Relaxed structures from a DFT study of these cases:
- rutile TiO2 with 1 Dy for Ti and 1 Ta for Ti in 16 formula units; lowest arrangement found, stress-free
- anatase TiO2 with 1 Dy for Ti and 1 Ta for Ti in 16 formula units; lowest arrangement found, stress-free
- α-PbO2-type TiO2 with 1 Dy for Ti and 1 Ta for Ti in 16 formula units; lowest arrangement found, stress-free

They can include metastable forms, forms that only their symmetry keeps from distorting, and reference structures, such as a clean host or a free molecule. Many lattices were held, and may come from another functional. Learned potentials proposed many of the starting structures, and made any amorphous part.

A crystal, started in the rutile structure (DyTaTi14O32), loosely relaxed in PBEsol with the lattice free:
{"group": "Cm", "cell": {"a": 11.958, "b": 12.998, "c": 8.911, "beta": 132.1}, "sites": [["Dy", "2a", 0.2477, 0.5, 0.493], ["O", "2a", 0.0828, 0.5, 0.1647], ["O", "2a", 0.1012, 0, 0.1994], ["O", "2a", 0.1523, 0, 0.8055], ["O", "2a", 0.1532, 0.5, 0.8034], ["O", "2a", 0.3458, 0, 0.1891], ["O", "2a", 0.3465, 0.5, 0.1955], ["O", "2a", 0.3968, 0, 0.7948], ["O", "2a", 0.4146, 0.5, 0.8234], ["O", "4b", 0.0985, 0.25, 0.695], ["O", "4b", 0.1043, 0.3972, 0.497], ["O", "4b", 0.1226, 0.3474, 0.9935], ["O", "4b", 0.1267, 0.1529, 0.0045], ["O", "4b", 0.1286, 0.0988, 0.498], ["O", "4b", 0.1529, 0.257, 0.3038], ["O", "4b", 0.3457, 0.256, 0.6904], ["O", "4b", 0.3712, 0.0987, 0.4983], ["O", "4b", 0.373, 0.1524, 0.9949], ["O", "4b", 0.3787, 0.3464, 0.0039], ["O", "4b", 0.3954, 0.3967, 0.4991], ["O", "4b", 0.4005, 0.2498, 0.2997], ["Ta", "2a", 0.3751, 0.5, 0.0061], ["Ti", "2a", 0.0059, 0, 0.4986], ["Ti", "2a", 0.1069, 0.5, 0.9776], ["Ti", "2a", 0.1273, 0, 0.9971], ["Ti", "2a", 0.2476, 0, 0.4927], ["Ti", "2a", 0.3699, 0, 0.9924], ["Ti", "2a", 0.4889, 0, 0.4878], ["Ti", "4b", 0.013, 0.2536, 0.0224], ["Ti", "4b", 0.1321, 0.2516, 0.5153], ["Ti", "4b", 0.26, 0.2469, 0.0211], ["Ti", "4b", 0.3848, 0.2519, 0.5154]]}

A crystal, started in the rutile structure (DyTaTi14O32), loosely relaxed in PBEsol with the lattice free:
{"group": "Cm", "cell": {"a": 11.954, "b": 13.145, "c": 8.843, "beta": 132.48}, "sites": [["Dy", "2a", 0.0183, 0, 0.034], ["O", "2a", 0.0234, 0.5, 0.8], ["O", "2a", 0.0382, 0, 0.8], ["O", "2a", 0.2212, 0.5, 0.1971], ["O", "2a", 0.2601, 0, 0.2137], ["O", "2a", 0.2659, 0.5, 0.8034], ["O", "2a", 0.2807, 0, 0.8011], ["O", "2a", 0.4571, 0.5, 0.2142], ["O", "2a", 0.4786, 0, 0.1967], ["O", "4b", 0.0007, 0.3517, 0.9985], ["O", "4b", 0.0025, 0.0983, 0.5061], ["O", "4b", 0.004, 0.3997, 0.5042], ["O", "4b", 0.0271, 0.2517, 0.3031], ["O", "4b", 0.2233, 0.2466, 0.6905], ["O", "4b", 0.2408, 0.0957, 0.4801], ["O", "4b", 0.2485, 0.1524, 0.9945], ["O", "4b", 0.2505, 0.3472, 0.9953], ["O", "4b", 0.2555, 0.4019, 0.5071], ["O", "4b", 0.2783, 0.2523, 0.3026], ["O", "4b", 0.47, 0.2465, 0.6907], ["O", "4b", 0.4992, 0.3353, 0.9966], ["Ta", "2a", 0.1269, 0.5, 0.5075], ["Ti", "2a", 0.0032, 0.5, 0.0015], ["Ti", "2a", 0.1241, 0, 0.5051], ["Ti", "2a", 0.2472, 0.5, 0.0059], ["Ti", "2a", 0.254, 0, 0.9968], ["Ti", "2a", 0.3715, 0, 0.5026], ["Ti", "2a", 0.3857, 0.5, 0.5139], ["Ti", "4b", 0.116, 0.2552, 0.9949], ["Ti", "4b", 0.2409, 0.2497, 0.4957], ["Ti", "4b", 0.3662, 0.2476, 0.996], ["Ti", "4b", 0.4909, 0.2516, 0.497]]}

A crystal, started in the rutile structure (1 Dy, 32 O, 1 Ta and 14 Ti atoms), loosely relaxed in PBEsol with the lattice free:
48
Lattice="4.613 4.6127 5.9753 4.6139 4.6163 -5.9787 -4.6471 4.6504 -5.978" pbc="T T T"
O 0.877 8.396 -10.49
O -1.411 7.857 -8.964
O 1.417 10.674 -8.961
Ti 0.019 9.266 -8.892
Ti 2.238 6.931 -7.464
O 0.902 8.341 -7.489
Ti 2.33 11.555 -7.529
Ti -2.251 6.901 -7.419
O 1.371 6.041 -6.035
O -1.424 7.848 -5.984
O 3.202 7.861 -6.037
O 1.405 10.663 -6.023
Ti 4.616 4.674 -5.896
Ti -0.014 9.243 -5.897
Ti 2.258 6.937 -4.567
O 0.883 3.704 -4.507
O 3.722 5.539 -4.487
O -0.969 5.556 -4.51
Ti -2.27 6.9 -4.485
O 5.497 8.311 -4.482
O 0.881 8.39 -4.497
O 3.656 10.146 -4.483
Ta 2.297 11.553 -4.488
O 1.296 5.975 -3.293
O 3.224 7.879 -3.176
O -1.411 3.254 -2.966
Ti -0.04 4.613 -2.955
Ti 4.589 9.125 -2.991
O 5.99 10.649 -2.967
O 0.944 3.829 -1.507
O 3.827 5.431 -1.499
O -0.856 5.618 -1.514
Dy 2.174 6.847 -1.507
O 5.459 8.308 -1.499
O 0.76 8.501 -1.502
O 3.645 10.126 -1.508
O 1.398 1.463 -0.021
Ti 0.039 4.546 0.031
O 7.811 7.857 -0.018
Ti 4.545 9.155 0.005
O 3.218 7.888 0.162
O 1.302 5.975 0.275
O 3.725 5.539 1.463
Ti 2.258 6.93 1.571
O 3.182 3.237 2.973
O 5.99 6.071 3.011
Ti 4.538 4.692 3.077
O 3.665 5.569 4.473

A crystal, started in the rutile structure (DyTaTi14O32), loosely relaxed in PBEsol with the lattice free:
{"group": "Fmm2", "cell": {"a": 13.061, "b": 13.143, "c": 11.984}, "sites": [["Dy", "4a", 0, 0, 0.4989], ["O", "8c", 0, 0.1483, 0.0014], ["O", "8c", 0, 0.1528, 0.7521], ["O", "8c", 0, 0.1529, 0.2525], ["O", "8c", 0, 0.1653, 0.5012], ["O", "8d", 0.0988, 0, 0.1233], ["O", "8d", 0.0993, 0, 0.8826], ["O", "8d", 0.1024, 0, 0.3559], ["O", "8d", 0.1043, 0, 0.6431], ["O", "16e", 0.1523, 0.2471, 0.1261], ["O", "16e", 0.1524, 0.2481, 0.8768], ["O", "16e", 0.2443, 0.0975, 0.501], ["O", "16e", 0.2491, 0.0993, 0.7511], ["Ta", "4a", 0, 0, 0.7578], ["Ti", "4a", 0, 0, 0.0055], ["Ti", "4a", 0, 0, 0.2465], ["Ti", "8b", 0.25, 0.25, 0.2415], ["Ti", "8b", 0.25, 0.25, 0.4916], ["Ti", "8c", 0, 0.2419, 0.1189], ["Ti", "8c", 0, 0.2493, 0.3706], ["Ti", "8d", 0.2469, 0, 0.3624], ["Ti", "8d", 0.2493, 0, 0.1144]]}

A crystal, started in the rutile structure (DyTaTi14O32), relaxed in PBEsol with the lattice free:
{"group": "Cm", "cell": {"a": 11.956, "b": 13.148, "c": 8.842, "beta": 132.48}, "sites": [["Dy", "2a", 0.361, 0.5, 0.9679], ["O", "2a", 0.0989, 0.5, 0.1994], ["O", "2a", 0.1132, 0, 0.1967], ["O", "2a", 0.1192, 0.5, 0.7871], ["O", "2a", 0.1576, 0, 0.8016], ["O", "2a", 0.3398, 0.5, 0.2], ["O", "2a", 0.3548, 0, 0.198], ["O", "2a", 0.4007, 0, 0.8027], ["O", "2a", 0.4205, 0.5, 0.7849], ["O", "4b", 0.0996, 0.2483, 0.6963], ["O", "4b", 0.1217, 0.0987, 0.4919], ["O", "4b", 0.129, 0.1524, 0.0034], ["O", "4b", 0.1313, 0.3472, 0.0048], ["O", "4b", 0.1358, 0.4044, 0.5186], ["O", "4b", 0.1549, 0.2536, 0.3084], ["O", "4b", 0.351, 0.2481, 0.6962], ["O", "4b", 0.3734, 0.0994, 0.4945], ["O", "4b", 0.3755, 0.4012, 0.4946], ["O", "4b", 0.378, 0.3352, 0.0027], ["O", "4b", 0.3784, 0.1481, 0.0005], ["O", "4b", 0.4078, 0.2465, 0.3084], ["Ta", "2a", 0.2469, 0, 0.494], ["Ti", "2a", 0.0009, 0.5, 0.4994], ["Ti", "2a", 0.1248, 0.5, 0.0053], ["Ti", "2a", 0.1303, 0, 0.9945], ["Ti", "2a", 0.2465, 0.5, 0.4951], ["Ti", "2a", 0.3728, 0, 0.9983], ["Ti", "2a", 0.4867, 0.5, 0.4878], ["Ti", "4b", 0.1194, 0.2501, 0.5029], ["Ti", "4b", 0.2451, 0.2476, 0.0025], ["Ti", "4b", 0.3691, 0.2519, 0.5011], ["Ti", "4b", 0.4959, 0.2448, 0.0031]]}

A crystal, started in the rutile structure (DyTaTi14O32), relaxed in r2SCAN+rVV10 with the lattice free:
{"group": "Cm", "cell": {"a": 11.987, "b": 13.12, "c": 8.846, "beta": 132.61}, "sites": [["Dy", "2a", 0.3598, 0.5, 0.9667], ["O", "2a", 0.0978, 0.5, 0.1988], ["O", "2a", 0.1123, 0, 0.1968], ["O", "2a", 0.1182, 0.5, 0.7862], ["O", "2a", 0.1564, 0, 0.8016], ["O", "2a", 0.3395, 0.5, 0.2004], ["O", "2a", 0.3541, 0, 0.1984], ["O", "2a", 0.3998, 0, 0.8025], ["O", "2a", 0.4196, 0.5, 0.7847], ["O", "4b", 0.0986, 0.248, 0.6959], ["O", "4b", 0.1212, 0.0984, 0.4918], ["O", "4b", 0.1279, 0.1526, 0.0037], ["O", "4b", 0.1305, 0.3471, 0.0048], ["O", "4b", 0.1357, 0.4043, 0.5191], ["O", "4b", 0.1543, 0.2537, 0.309], ["O", "4b", 0.3502, 0.2481, 0.6961], ["O", "4b", 0.3726, 0.0997, 0.4944], ["O", "4b", 0.3745, 0.4013, 0.494], ["O", "4b", 0.3773, 0.1482, 0.0005], ["O", "4b", 0.3775, 0.3349, 0.0027], ["O", "4b", 0.4073, 0.2464, 0.3087], ["Ta", "2a", 0.2475, 0, 0.493], ["Ti", "2a", 0.0015, 0.5, 0.4976], ["Ti", "2a", 0.1242, 0.5, 0.0041], ["Ti", "2a", 0.1295, 0, 0.9938], ["Ti", "2a", 0.2485, 0.5, 0.4946], ["Ti", "2a", 0.3729, 0, 0.9979], ["Ti", "2a", 0.4884, 0.5, 0.4875], ["Ti", "4b", 0.1215, 0.2505, 0.502], ["Ti", "4b", 0.2477, 0.2471, 0.0032], ["Ti", "4b", 0.3728, 0.2519, 0.5036], ["Ti", "4b", 0.4987, 0.2453, 0.0044]]}

A crystal, started in the rutile structure (DyTaTi14O32), relaxed in LDA with the lattice free:
{"group": "Cm", "cell": {"a": 11.859, "b": 13.012, "c": 8.765, "beta": 132.53}, "sites": [["Dy", "2a", 0.3535, 0.5, 0.9554], ["O", "2a", 0.0962, 0.5, 0.1987], ["O", "2a", 0.1075, 0, 0.1932], ["O", "2a", 0.1134, 0.5, 0.784], ["O", "2a", 0.1548, 0, 0.7998], ["O", "2a", 0.3399, 0.5, 0.1975], ["O", "2a", 0.3538, 0, 0.1985], ["O", "2a", 0.3985, 0, 0.8017], ["O", "2a", 0.4205, 0.5, 0.7821], ["O", "4b", 0.0982, 0.248, 0.6974], ["O", "4b", 0.1207, 0.0989, 0.493], ["O", "4b", 0.1274, 0.1526, 0.0057], ["O", "4b", 0.1308, 0.3472, 0.0071], ["O", "4b", 0.1375, 0.4045, 0.5235], ["O", "4b", 0.1535, 0.2539, 0.3101], ["O", "4b", 0.3505, 0.2481, 0.6971], ["O", "4b", 0.3711, 0.1001, 0.4921], ["O", "4b", 0.373, 0.4012, 0.4914], ["O", "4b", 0.3765, 0.1485, 0.0006], ["O", "4b", 0.3776, 0.3357, 0.004], ["O", "4b", 0.4079, 0.2459, 0.3099], ["Ta", "2a", 0.246, 0, 0.4907], ["Ti", "2a", 0.0003, 0.5, 0.4956], ["Ti", "2a", 0.1246, 0.5, 0.0057], ["Ti", "2a", 0.13, 0, 0.9955], ["Ti", "2a", 0.2479, 0.5, 0.493], ["Ti", "2a", 0.371, 0, 0.9943], ["Ti", "2a", 0.4881, 0.5, 0.4856], ["Ti", "4b", 0.0023, 0.2538, 0.0053], ["Ti", "4b", 0.1261, 0.2505, 0.5051], ["Ti", "4b", 0.2518, 0.2466, 0.0052], ["Ti", "4b", 0.3756, 0.2521, 0.5029]]}

A crystal, started in the columbite structure (DyTaTi14O32), loosely relaxed in PBEsol with the lattice free:
{"group": "C2", "cell": {"a": 9.214, "b": 11.058, "c": 9.852, "beta": 90.73}, "sites": [["Dy", "2b", 0, 0.5986, 0.5], ["O", "4c", 0.1112, 0.4384, 0.9211], ["O", "4c", 0.112, 0.056, 0.1645], ["O", "4c", 0.1125, 0.0538, 0.6682], ["O", "4c", 0.113, 0.938, 0.9131], ["O", "4c", 0.1141, 0.9396, 0.4159], ["O", "4c", 0.1157, 0.56, 0.1638], ["O", "4c", 0.1192, 0.4342, 0.4093], ["O", "4c", 0.1229, 0.5498, 0.6853], ["O", "4c", 0.1239, 0.3084, 0.6657], ["O", "4c", 0.1273, 0.8003, 0.6574], ["O", "4c", 0.1324, 0.1913, 0.9201], ["O", "4c", 0.1349, 0.6892, 0.9164], ["O", "4c", 0.1385, 0.1873, 0.4139], ["O", "4c", 0.1397, 0.8092, 0.1617], ["O", "4c", 0.1399, 0.3084, 0.1652], ["O", "4c", 0.1597, 0.7014, 0.3989], ["Ta", "2b", 0, 0.0849, 0.5], ["Ti", "2a", 0, 0.0856, 0], ["Ti", "2a", 0, 0.5868, 0], ["Ti", "4c", 0.0004, 0.9034, 0.7537], ["Ti", "4c", 0.002, 0.41, 0.2486], ["Ti", "4c", 0.2454, 0.3381, 0.0023], ["Ti", "4c", 0.2467, 0.1621, 0.7579], ["Ti", "4c", 0.2468, 0.3355, 0.5042], ["Ti", "4c", 0.2483, 0.6584, 0.7572]]}

A crystal, started in the columbite structure (DyTaTi14O32), loosely relaxed in PBEsol with the lattice free:
{"group": "C2", "cell": {"a": 9.21, "b": 11.056, "c": 9.856, "beta": 90.76}, "sites": [["Dy", "2a", 0, 0.1004, 0], ["O", "4c", 0.1102, 0.5553, 0.1669], ["O", "4c", 0.1109, 0.9403, 0.4212], ["O", "4c", 0.1116, 0.5575, 0.6648], ["O", "4c", 0.1135, 0.4394, 0.4124], ["O", "4c", 0.1146, 0.4404, 0.9154], ["O", "4c", 0.1183, 0.9353, 0.9107], ["O", "4c", 0.1186, 0.0609, 0.6649], ["O", "4c", 0.1229, 0.0511, 0.1858], ["O", "4c", 0.1252, 0.8083, 0.1684], ["O", "4c", 0.1289, 0.3012, 0.1557], ["O", "4c", 0.1326, 0.6923, 0.4205], ["O", "4c", 0.1359, 0.6861, 0.9163], ["O", "4c", 0.1373, 0.1925, 0.4138], ["O", "4c", 0.1379, 0.3116, 0.6598], ["O", "4c", 0.1391, 0.8097, 0.666], ["O", "4c", 0.1587, 0.2031, 0.8979], ["Ta", "2b", 0, 0.0892, 0.5], ["Ti", "2a", 0, 0.5847, 0], ["Ti", "2b", 0, 0.5862, 0.5], ["Ti", "4c", 0.0018, 0.4059, 0.75], ["Ti", "4c", 0.004, 0.9105, 0.7525], ["Ti", "4c", 0.2365, 0.6633, 0.2529], ["Ti", "4c", 0.2438, 0.6596, 0.7528], ["Ti", "4c", 0.248, 0.8393, 0.5028], ["Ti", "4c", 0.2499, 0.8362, 0.0045]]}

A crystal, started in the columbite structure (1 Dy, 32 O, 1 Ta and 14 Ti atoms), loosely relaxed in PBEsol with the lattice free:
48
Lattice="4.5999 5.5246 0.0356 4.6111 -5.5338 0.0193 -0.0594 -0.0145 -9.8498" pbc="T T T"
O 3.055 -3.323 -9.581
O 8.065 -0.738 -9.47
O 3.493 -0.674 -9.425
O 3.284 2.043 -9.423
Dy 4.606 -4.432 -8.655
Ti 2.167 -1.805 -8.742
Ti 4.501 0.914 -8.616
Ti 6.902 -1.817 -8.492
O 5.782 2.064 -7.753
O 1.054 -0.725 -7.724
O 5.627 -0.67 -7.739
O 6.03 -3.301 -7.575
O 3.366 -2.201 -7.052
O 3.548 0.603 -6.949
O 3.412 3.427 -6.927
O 8.07 0.55 -6.791
Ti 4.572 -1.042 -6.144
Ti 2.344 1.77 -6.083
Ta 6.841 1.802 -6.101
Ti 4.597 4.559 -6.095
O 5.844 -2.088 -5.254
O 5.598 0.614 -5.267
O 1.035 0.674 -5.298
O 5.864 3.42 -5.271
O 3.344 -3.419 -4.503
O 3.529 -0.673 -4.527
O 3.355 2.12 -4.453
O 8.144 -0.669 -4.438
Ti 4.626 -4.558 -3.657
Ti 6.892 -1.78 -3.661
Ti 2.296 -1.763 -3.631
Ti 4.545 0.951 -3.618
O 1.004 -0.658 -2.924
O 5.811 2.115 -2.868
O 5.84 -3.428 -2.83
O 5.629 -0.678 -2.791
O 3.322 -2.089 -2.065
O 3.553 0.631 -2.048
O 8.135 0.665 -2.021
O 3.295 3.42 -2.049
Ti 4.632 -1.048 -1.178
Ti 2.308 1.783 -1.236
Ti 6.821 1.758 -1.238
Ti 4.527 4.553 -1.238
O 1.161 0.542 -0.605
O 5.613 0.59 -0.382
O 5.74 3.415 -0.408
O 5.779 -2.229 -0.259

A crystal, started in the columbite structure (1 Dy, 32 O, 1 Ta and 14 Ti atoms), loosely relaxed in PBEsol with the lattice free:
48
Lattice="4.6104 5.5338 -0.0225 4.5979 -5.5234 -0.0265 0.053 -0.0036 -9.8577" pbc="T T T"
O 8.143 -0.563 -9.604
O 3.499 -0.66 -9.464
O 3.369 2.152 -9.463
O 3.476 -3.334 -9.301
Ti 6.903 -1.713 -8.756
Ti 4.706 -4.527 -8.697
Ti 2.369 -1.827 -8.635
Ti 4.587 0.991 -8.581
O 5.9 -3.408 -7.824
O 1.072 -0.652 -7.82
O 5.67 -0.682 -7.791
O 5.877 2.093 -7.792
O 3.367 3.411 -7.068
O 3.37 -2.1 -6.963
O 3.556 0.64 -6.968
O 8.206 0.654 -7.045
Ti 4.628 -0.994 -6.177
Ti 2.334 1.813 -6.186
Ti 6.952 1.77 -6.194
Ta 4.635 4.554 -6.206
O 1.106 0.631 -5.378
O 5.698 0.66 -5.369
O 5.936 3.418 -5.414
O 5.896 -2.096 -5.33
O 3.405 -3.447 -4.567
O 3.62 -0.662 -4.555
O 8.187 -0.665 -4.599
O 3.374 2.13 -4.588
Ti 4.62 1.005 -3.771
Ti 4.702 -4.521 -3.739
Ti 2.387 -1.794 -3.712
Ti 6.89 -1.75 -3.686
O 5.795 2.205 -3.1
O 5.92 -3.359 -2.915
O 1.172 -0.662 -2.912
O 5.744 -0.555 -2.802
O 8.401 0.543 -2.266
O 3.411 -2.057 -2.142
O 3.584 0.7 -2.09
O 3.383 3.422 -2.084
Dy 6.895 1.654 -1.281
Ti 4.671 4.563 -1.324
Ti 4.555 -0.925 -1.206
Ti 2.355 1.805 -1.242
O 5.837 -2.101 -0.453
O 1.066 0.697 -0.42
O 5.827 3.479 -0.37
O 5.445 0.523 -0.246

A crystal, started in the columbite structure (1 Dy, 32 O, 1 Ta and 14 Ti atoms), loosely relaxed in PBEsol with the lattice free:
48
Lattice="4.6158 5.5391 0.0272 4.5945 -5.5215 0.0424 -0.0753 0.0136 -9.8479" pbc="T T T"
O 3.26 -3.439 -9.447
O 3.458 -0.672 -9.425
O 8.113 -0.609 -9.411
O 3.246 2.122 -9.431
Ti 2.119 -1.763 -8.648
Ti 6.904 -1.744 -8.583
Ti 4.527 1.002 -8.619
Ti 4.519 -4.5 -8.543
O 5.7 -0.531 -7.975
O 0.947 -0.598 -7.787
O 5.693 2.134 -7.773
O 5.702 -3.296 -7.633
O 3.059 -2.229 -7.127
O 3.467 0.726 -7.028
O 3.295 3.485 -6.967
O 8.096 0.678 -6.921
Dy 4.588 -1.118 -6.195
Ti 6.845 1.848 -6.175
Ti 2.253 1.809 -6.138
Ti 4.559 4.57 -6.101
O 1.02 0.651 -5.324
O 5.818 3.463 -5.264
O 5.672 0.692 -5.237
O 6.011 -2.238 -5.099
O 3.369 -3.344 -4.586
O 3.409 2.116 -4.496
O 8.153 -0.608 -4.442
O 3.461 -0.584 -4.346
Ti 4.586 -4.486 -3.674
Ti 2.265 -1.786 -3.652
Ti 6.946 -1.782 -3.593
Ta 4.607 0.954 -3.608
O 1.029 -0.643 -2.852
O 5.856 -3.445 -2.77
O 5.643 -0.67 -2.798
O 5.898 2.127 -2.807
O 3.352 -2.106 -2.036
O 3.54 0.653 -1.967
O 8.163 0.675 -2.033
O 3.395 3.397 -2.021
Ti 2.252 1.8 -1.167
Ti 4.604 4.569 -1.231
Ti 4.569 -1.023 -1.136
Ti 6.929 1.777 -1.145
O 5.859 -2.118 -0.357
O 1.044 0.657 -0.351
O 5.632 0.672 -0.433
O 5.838 3.408 -0.408

A crystal, started in the columbite structure (1 Dy, 32 O, 1 Ta and 14 Ti atoms), relaxed in PBEsol with the lattice free:
48
Lattice="4.6061 5.5292 0.0343 4.5961 -5.521 0.0373 -0.0776 0.0027 -9.8544" pbc="T T T"
O 3.224 2.086 -9.498
O 3.232 -3.428 -9.43
O 8.045 -0.684 -9.411
O 3.497 -0.624 -9.438
Ti 4.509 -4.556 -8.618
Ti 2.267 -1.776 -8.62
Ti 6.745 -1.785 -8.634
Ta 4.515 1.034 -8.552
O 1.074 -0.574 -7.987
O 5.675 -3.427 -7.764
O 5.544 -0.607 -7.763
O 5.731 2.214 -7.637
O 3.104 3.25 -7.179
O 3.296 -2.072 -6.956
O 8.052 0.704 -6.994
O 3.46 0.63 -6.943
Ti 2.161 1.835 -6.166
Ti 4.528 -0.986 -6.072
Dy 4.555 4.402 -6.145
Ti 6.943 1.792 -5.991
O 5.824 -2.082 -5.289
O 1.045 0.689 -5.258
O 5.62 0.65 -5.286
O 6.03 3.286 -5.11
O 3.379 2.193 -4.597
O 3.421 -3.437 -4.466
O 3.549 -0.626 -4.475
O 8.033 -0.569 -4.288
Ti 4.591 1.036 -3.683
Ti 4.592 -4.594 -3.618
Ti 2.318 -1.792 -3.619
Ti 6.886 -1.786 -3.614
O 5.849 -3.429 -2.828
O 1.037 -0.687 -2.834
O 5.614 -0.643 -2.818
O 5.857 2.078 -2.777
O 3.544 0.654 -2.072
O 3.358 -2.14 -1.992
O 3.335 3.408 -2.047
O 8.155 0.656 -1.943
Ti 2.243 1.755 -1.28
Ti 4.603 -0.972 -1.245
Ti 6.935 1.795 -1.178
Ti 4.59 4.508 -1.175
O 1.017 0.649 -0.459
O 5.802 -2.129 -0.406
O 5.654 0.651 -0.325
O 5.84 3.403 -0.337

A crystal, started in the columbite structure (1 Dy, 32 O, 1 Ta and 14 Ti atoms), loosely relaxed in r2SCAN+rVV10 with the lattice free:
48
Lattice="4.6032 5.5281 0.035 4.5957 -5.5219 0.0363 -0.077 0.0012 -9.8666" pbc="T T T"
O 3.494 -0.623 -9.451
O 3.226 2.085 -9.513
O 3.235 -3.427 -9.442
O 8.04 -0.685 -9.424
Ti 4.506 -4.561 -8.628
Ti 2.266 -1.774 -8.631
Ti 6.739 -1.788 -8.645
Ta 4.513 1.037 -8.563
O 1.078 -0.574 -7.99
O 5.667 -3.426 -7.774
O 5.545 -0.604 -7.772
O 5.724 2.215 -7.645
O 3.103 3.242 -7.196
O 3.297 -2.078 -6.964
O 3.458 0.627 -6.958
O 8.043 0.695 -7.004
Ti 2.157 1.83 -6.174
Ti 4.528 -0.985 -6.08
Dy 4.55 4.384 -6.15
Ti 6.947 1.791 -6.001
O 5.822 -2.086 -5.298
O 5.621 0.647 -5.291
O 1.051 0.683 -5.262
O 6.026 3.278 -5.108
O 3.384 2.201 -4.608
O 3.429 -3.432 -4.475
O 3.547 -0.622 -4.483
O 8.026 -0.566 -4.296
Ti 4.591 1.038 -3.69
Ti 4.592 -4.595 -3.625
Ti 2.319 -1.791 -3.623
Ti 6.882 -1.782 -3.618
O 5.846 -3.427 -2.832
O 1.04 -0.684 -2.835
O 5.615 -0.64 -2.818
O 5.854 2.08 -2.777
O 3.539 0.65 -2.077
O 3.336 3.402 -2.051
O 3.361 -2.143 -1.996
O 8.149 0.651 -1.948
Ti 2.242 1.752 -1.282
Ti 4.6 -0.972 -1.246
Ti 6.933 1.79 -1.178
Ti 4.587 4.505 -1.177
O 1.02 0.644 -0.456
O 5.796 -2.134 -0.406
O 5.653 0.647 -0.322
O 5.833 3.396 -0.334

A crystal, started in the columbite structure (1 Dy, 32 O, 1 Ta and 14 Ti atoms), loosely relaxed in LDA with the lattice free:
48
Lattice="4.5742 5.4654 0.0407 4.5633 -5.4564 0.0445 -0.0921 0.0034 -9.7804" pbc="T T T"
O 3.459 -0.606 -9.352
O 3.174 2.068 -9.446
O 3.191 -3.386 -9.346
O 7.969 -0.668 -9.329
Ti 6.669 -1.767 -8.567
Ti 4.462 -4.516 -8.542
Ti 2.244 -1.761 -8.544
Ta 4.457 1.054 -8.471
O 1.05 -0.562 -7.92
O 5.616 -3.374 -7.695
O 5.494 -0.589 -7.696
O 5.688 2.2 -7.547
O 3.099 3.173 -7.161
O 3.265 -2.057 -6.895
O 3.422 0.603 -6.879
O 7.984 0.678 -6.925
Ti 2.128 1.813 -6.121
Dy 4.507 4.321 -6.091
Ti 4.49 -0.968 -6.023
Ti 6.898 1.776 -5.931
O 5.789 -2.057 -5.251
O 5.574 0.639 -5.241
O 1.03 0.665 -5.22
O 5.984 3.247 -5.049
O 3.356 2.182 -4.577
O 3.4 -3.38 -4.422
O 3.523 -0.608 -4.431
O 7.97 -0.55 -4.247
Ti 4.558 1.03 -3.653
Ti 4.552 -4.553 -3.586
Ti 2.308 -1.772 -3.58
Ti 6.827 -1.77 -3.579
O 5.803 -3.381 -2.811
O 1.026 -0.673 -2.805
O 5.569 -0.624 -2.794
O 5.816 2.06 -2.741
O 3.517 0.646 -2.053
O 3.33 -2.113 -1.96
O 3.306 3.365 -2.036
O 8.097 0.644 -1.913
Ti 2.215 1.74 -1.277
Ti 4.563 -0.94 -1.225
Ti 6.881 1.779 -1.151
Ti 4.553 4.457 -1.159
O 1.003 0.635 -0.455
O 5.758 -2.105 -0.401
O 5.606 0.643 -0.307
O 5.794 3.355 -0.31
